DFT results

CuSbTe (Pnma)
functional: r2SCAN+rVV10
bulk modulus: 55 GPa

Y2CoIrSi4 (Amm2)
functional: r²SCAN
bulk modulus: 136 GPa